Calculated properties

BN in F-43m, recoiling B atom, bonded to 4 N, 184-atom cell at 0 K, kicked about 3° off [-1-1-1], 68° from pointing at a bonded neighbour, on a line that passes 0.2 Å from the N atom 4.7 Å ahead, one trajectory after a recoil of 61.6 eV
functional: r2SCAN molecular dynamics
ΔE_pot at 22.57 fs (relative to the pristine crystal): 35.01 eV
ΔE_pot at 34.05 fs (relative to the pristine crystal): 42.39 eV
ΔE_pot at 50.86 fs (relative to the pristine crystal): 38.55 eV
ΔE_pot at 75.93 fs (relative to the pristine crystal): 29.46 eV
ΔE_pot at 114.8 fs (relative to the pristine crystal): 32.75 eV
ΔE_pot at 172.29 fs (relative to the pristine crystal): 28.58 eV